Computed values

Crystal  Space group  Case  Theory  Remark  Result
TaNb3Mo4  Pmm2  -  LDA  -  density of states within about 0.2 eV of the Fermi level 1.029 states/eV per atom
Os$_{3}$As$_{2}$  P$\bar{3}$m1  -  WC  -  density of states within about 0.2 eV of the Fermi level 0.709 states/eV per atom
LaPdZnGe$_{2}$  I$\bar{4}$m2  (110) in-plane biaxial strain of +2%, no out-of-plane cell relaxation  LDA+SOC  -  density of states within about 0.2 eV of the Fermi level 0.272 states/eV per atom
Au$_{2}$SbTe  P$\bar{6}$m2  -  HSE06  -  density of states within about 0.2 eV of the Fermi level 0.409 states/eV per atom
RuIr$_{7}$  Fm$\bar{3}$m  -  mBEEF  doubtful  density of states within about 0.2 eV of the Fermi level 0.885 states/eV per atom
Hf$_{2}$CoSn$_{3}$  Cmmm  -  PBEsol  -  density of states within about 0.2 eV of the Fermi level 0.834 states/eV per atom; shear modulus (Hill average) 31.16 GPa; Young's modulus (Hill average) 84.66 GPa; Poisson's ratio (Hill average) 0.358; longitudinal speed of sound in a polycrystal 3.853 km/s; transverse speed of sound in a polycrystal 1.810 km/s
NbIr  P4/mmm  -1.5% uniaxial strain along [100], other dimensions held  r2SCAN  -  density of states within about 0.2 eV of the Fermi level 0.767 states/eV per atom; mean Fermi velocity 6.523 10⁵ m/s; energy relative to the unstrained cell 5.561 meV/atom; uniaxial stress, positive in tension -7.498 GPa
TiMo$_{6}$  R$\bar{3}$m  -  PBEsol  -  density of states within about 0.2 eV of the Fermi level 0.506 states/eV per atom; shear modulus (Hill average) 111.9 GPa; Young's modulus (Hill average) 292.9 GPa; elastic constant C11 396.5 GPa; elastic constant C12 177.0 GPa; elastic constant C13 194.0 GPa
In$_{2}$Al$_{2}$NAs$_{3}$  Amm2  -  HSE06  -  density of states within about 0.2 eV of the Fermi level 0.057 states/eV per atom
Nb4CP2N  P-3m1  -  vdW-DF3-opt2  -  density of states within about 0.2 eV of the Fermi level 0.453 states/eV per atom
SnMoSe$_{4}$  Cm  -  rVV10  -  density of states within about 0.2 eV of the Fermi level 0.495 states/eV per atom; shear modulus (Hill average) 15.05 GPa; Young's modulus (Hill average) 39.69 GPa; Poisson's ratio (Hill average) 0.318
MnFe$_{2}$Si  Fm$\bar{3}$m  under uniaxial strain of +1.5% in the [001] direction, other dimensions fixed  AM05  -  density of states within about 0.2 eV of the Fermi level 0.996 states/eV per atom; mean Fermi velocity 1.319 10⁵ m/s; spin polarisation near the Fermi level 97.41 %; largest spin moment on one atom 2.477 μB; energy relative to the unstrained cell 2.044 meV/atom; uniaxial stress, positive in tension 4.449 GPa
Sc2CrS4  C2/m  -  r2SCAN  -  density of states within about 0.2 eV of the Fermi level 0.151 states/eV per atom; spin polarisation near the Fermi level 61.60 %; largest spin moment on one atom 3.497 μB
Sr$_{2}$Ag$_{3}$Al  Cm  keeping the Sr$_{2}$Zn$_{3}$Al lattice  r²SCAN+SOC  -  density of states within about 0.2 eV of the Fermi level 0.563 states/eV per atom
Pt$_{4}$Sb  I4/m  -  TM  -  density of states within about 0.2 eV of the Fermi level 0.825 states/eV per atom
Nb$_{3}$Mo$_{3}$RuRh  Pmm2  -  r2SCAN  -  density of states within about 0.2 eV of the Fermi level 0.985 states/eV per atom
VIrPd  P6$_{3}$/mmc  -  mBEEF  -  density of states within about 0.2 eV of the Fermi level 1.067 states/eV per atom
Ga$_{5}$N$_{4}$As  R3m  -  r²SCAN+SOC  -  density of states within about 0.2 eV of the Fermi level 0.095 states/eV per atom
MgTaGe  P4/nmm  -  PBEsol  -  density of states within about 0.2 eV of the Fermi level 0.377 states/eV per atom; Drude plasma energy (mean over directions) 3.986 eV; Drude plasma energy (in the basal plane) 4.758 eV; Drude plasma energy (along c) 1.543 eV; resistivity times mean free path, ρλ (mean over directions) 19.05 10⁻¹⁶ Ω m²; resistivity times mean free path, ρλ (in the basal plane) 13.75 10⁻¹⁶ Ω m²
BaLaCuO4  I4mm  +1% biaxial strain in the (001) plane  HLE17  -  density of states within about 0.2 eV of the Fermi level 0.286 states/eV per atom
In3GaSb4  R3m  -  LAK  -  density of states within about 0.2 eV of the Fermi level 0.022 states/eV per atom
TaFePtPd  I$\bar{4}$m2  (001)-plane biaxial strain: +1%  PBEsol  -  density of states within about 0.2 eV of the Fermi level 1.085 states/eV per atom; mean Fermi velocity 2.540 10⁵ m/s; spin polarisation near the Fermi level -67.43 %; largest spin moment on one atom 2.022 μB; energy relative to the unstrained cell 2.409 meV/atom; mean in-plane stress, positive in tension 2.793 GPa
Nb$_{7}$Cu  P4/mmm  -  PBEsol  doubtful: the average over energy may be far from the value at the Fermi level itself, and can even change the other way  density of states within about 0.2 eV of the Fermi level 0.963 states/eV per atom
HfPtPdCu  I-4m2  -  r2SCAN  -  density of states within about 0.2 eV of the Fermi level 0.349 states/eV per atom; mean Fermi velocity 5.782 10⁵ m/s; Drude plasma energy (mean over directions) 4.803 eV; Drude plasma energy (in the basal plane) 4.185 eV; Drude plasma energy (along c) 5.845 eV; resistivity times mean free path, ρλ (mean over directions) 14.10 10⁻¹⁶ Ω m²